{"formula": "reaction Ru(dmpd)2* → Ru(dmpd)* + dmpd* on Ru(10-15)", "case": "dmpd: 2,4-dimethylpentadienyl", "xc": "r2SCAN+rVV10//rev-vdW-DF2", "remark": "the same calculation in rev-vdW-DF2 missed its lab check; DFT didn't follow the whole path", "Ea from the adsorbed reactant [eV]": 0.22, "apparent activation energy relative to the gas-phase reactant [eV]": -5.12}
{"formula": "Mo(111): N₂* → 2 N*", "xc": "optB88-vdW//rev-vdW-DF2", "remark": "the same calculation in rev-vdW-DF2 missed its lab check", "Ea from the adsorbed reactant [eV]": 0.15, "apparent activation energy relative to the gas-phase reactant [eV]": -1.11}